| compound | space group | expt. | theory | result |
|---|---|---|---|---|
| rhombohedral Pt₂SiGe₂ | R3m | - | DFT (r2SCAN) | crystal density 8.979 g/cm^3; avg. NN distance r_NN 2.383 Å; unit-cell parameter a 3.953 Å; unit cell dimension c 46.20 Å; average nearest-neighbor distance at the 4-coordinate Pt site 2.452 Å |
| SrMnCdP | P4/nmm | - | DFT (r2SCAN) | crystal density 4.874 g/cm^3; avg. NN distance r_NN 2.761 Å; unit-cell parameter a 4.072 Å; unit cell dimension c 11.75 Å; average nearest-neighbor distance at the 4-coordinate Cd site 2.879 Å |
| trigonal NiFeSe | P3̄m1 | - | rev-vdW-DF2 | crystal density 6.901 g/cm^3; avg. NN distance r_NN 2.402 Å; unit-cell parameter a 3.926 Å; unit cell dimension c 6.977 Å; average nearest-neighbor distance at the 7-coordinate Se site 2.597 Å |
| tetragonal Zn₂PdMgTi₈ | I4/mmm | - | DFT (r2SCAN) | crystal density 5.387 g/cm^3; avg. NN distance r_NN 2.788 Å; unit-cell parameter a 4.176 Å; unit cell dimension c 22.79 Å; average nearest-neighbor distance at the 12-coordinate Mg site 2.933 Å |
| hexagonal FeGaCu₂O₄ | P6̄m2 | - | DFT (r2SCAN) | crystal density 5.921 g/cm^3; avg. NN distance r_NN 1.877 Å; unit-cell parameter a 2.991 Å; unit cell dimension c 22.92 Å; average nearest-neighbor distance at the 6-coordinate Fe site 2.025 Å |
| Zn5In2O8 | I-4m2 | - | hybrid DFT (HSE06) | crystal density 5.559 g/cm^3; avg. NN distance r_NN 1.974 Å; unit-cell parameter a 6.527 Å; unit cell dimension c 9.598 Å; mean radius of the first coordination shell around the oxygen site 2.014 Å |
| tetragonal VNaCs₂ClF₅ | I4mm | - | hybrid DFT (HSE06) | crystal density 3.977 g/cm^3; avg. NN distance r_NN 2.279 Å; unit-cell parameter a 6.485 Å; unit cell dimension c 9.336 Å; average nearest-neighbor distance at the 5-coordinate V site 1.952 Å |
| tetragonal RbBrF | I4/mmm | - | hybrid DFT (HSE06) | crystal density 3.696 g/cm^3; avg. NN distance r_NN 2.542 Å; unit-cell parameter a 4.088 Å; unit cell dimension c 19.83 Å; average nearest-neighbor distance at the 2-coordinate Br site 2.427 Å |
| CrSn2O6 | P42/mnm | - | DFT (r2SCAN) | crystal density 6.321 g/cm^3; avg. NN distance r_NN 1.951 Å; unit-cell parameter a 4.644 Å; unit cell dimension c 9.391 Å; average nearest-neighbor distance at the 6-coordinate Cr site 1.929 Å |
| Zr3NbAl2N2 | P3m1 | - | DFT (r2SCAN) | crystal density 5.900 g/cm^3; avg. NN distance r_NN 2.409 Å; unit-cell parameter a 3.189 Å; unit cell dimension c 14.33 Å; average nearest-neighbor distance at the 3-coordinate Zr site 2.253 Å |
| monoclinic PtHf₂Se₄Te₂ | Cm | - | r2SCAN+D3(BJ) | crystal density 7.946 g/cm^3; avg. NN distance r_NN 2.602 Å; unit-cell parameter a 19.19 Å; b 3.819 Å; unit cell dimension c 6.407 Å; lattice angle β of the conventional cell 91.46 degrees |
| monoclinic Al₆Nb | C2/m | - | DFT (PBEsol) | crystal density 3.691 g/cm^3; avg. NN distance r_NN 2.759 Å; unit-cell parameter a 9.570 Å; b 2.843 Å; unit cell dimension c 8.556 Å; lattice angle β of the conventional cell 100.0 degrees |
| tetragonal GaSe | I4/mmm | GaSe (hexagonal): density 5.03 g/cm³ (300 K) | DFT (PBEsol) | crystal density 6.200 g/cm^3; avg. NN distance r_NN 2.487 Å; unit-cell parameter a 3.894 Å; unit cell dimension c 10.51 Å; average nearest-neighbor distance at the 6-coordinate Ga site 2.679 Å |
| tetragonal Al₄In₃LiCa₂ | P4̄m2 | - | DFT (r2SCAN) | crystal density 3.867 g/cm^3; avg. NN distance r_NN 2.837 Å; unit-cell parameter a 4.403 Å; unit cell dimension c 11.95 Å; mean radius of the first coordination shell around the indium site 2.751 Å |
| orthorhombic Y₂LaO₄ | Cmcm | - | DFT (r2SCAN) | crystal density 6.098 g/cm^3; avg. NN distance r_NN 2.299 Å; unit-cell parameter a 3.354 Å; b 11.21 Å; unit cell dimension c 11.03 Å; average nearest-neighbor distance at the 6-coordinate Y site 2.322 Å |
| orthorhombic TiMnAgTe₄ | Imma | - | DFT (PBEsol) | crystal density 6.462 g/cm^3; avg. NN distance r_NN 2.692 Å; unit-cell parameter a 7.834 Å; b 8.231 Å; unit cell dimension c 11.49 Å; average nearest-neighbor distance at the 4-coordinate Te site 2.723 Å |
| orthorhombic ScCuMg₂S₄ | Pmm2 | - | hybrid DFT (HSE06) | crystal density 2.674 g/cm^3; avg. NN distance r_NN 2.385 Å |
| cubic NiTa₇ | Pm3̄ | - | DFT (r2SCAN) | crystal density 15.79 g/cm^3; avg. NN distance r_NN 2.653 Å; unit-cell parameter a 5.185 Å; average nearest-neighbor distance at the 12-coordinate Ni site 2.894 Å |
| tetragonal PdCo₄Fe₅ | P4/mmm | - | DFT (PBEsol) | crystal density 9.028 g/cm^3; avg. NN distance r_NN 2.439 Å; unit-cell parameter a 2.750 Å; unit cell dimension c 15.11 Å; average nearest-neighbor distance at the 8-coordinate Pd site 2.648 Å |
| SnSe | R-3m | SnSe (Pnma): density 6.179 g/cm³ | r2SCAN+rVV10 | crystal density 5.726 g/cm^3; avg. NN distance r_NN 2.732 Å; unit-cell parameter a 4.050 Å; unit cell dimension c 24.22 Å; average nearest-neighbor distance at the 6-coordinate Sn site 3.001 Å |
| orthorhombic BiMg₂KRbSb | Aem2 | - | DFT (PBEsol) | crystal density 4.194 g/cm^3; avg. NN distance r_NN 3.176 Å; unit-cell parameter a 9.752 Å; b 9.711 Å; unit cell dimension c 16.86 Å |
| orthorhombic CdBeSn₄Pb₂Te₈ | Fmmm | - | DFT (r2SCAN) | crystal density 6.762 g/cm^3; avg. NN distance r_NN 2.961 Å; unit-cell parameter a 8.883 Å; b 12.72 Å; unit cell dimension c 17.67 Å; average nearest-neighbor distance at the 6-coordinate Be site 2.914 Å |
| trigonal InCoFe | P3m1 | - | DFT (PBEsol) | crystal density 9.397 g/cm^3; avg. NN distance r_NN 2.545 Å; unit-cell parameter a 4.208 Å; unit cell dimension c 5.291 Å; mean radius of the first coordination shell around the indium site 2.722 Å |
| tetragonal TlAg₂Se₂ | I4/mmm | - | DFT (r2SCAN) | crystal density 7.810 g/cm^3; avg. NN distance r_NN 2.856 Å; unit-cell parameter a 4.116 Å; unit cell dimension c 14.51 Å; average nearest-neighbor distance at the 8-coordinate Ag site 2.808 Å |